hybrid DFT (HSE06) gives a V_O–H complex near the m-HfO2(001)/a-SiO2 interface (5.9 Å inside the m-HfO2 layer, measured from interface 1) (remark: one site in one model; a metastable level; the passivant doesn't stay bonded at the defect; its depth differs with its charge; this method missed its lab check) a defect level (+3/+2) measured from the valence band edge of monoclinic HfO2 of 3.47 eV and a defect level (+2/+1) measured from the valence band edge of monoclinic HfO2 of 1.07 eV.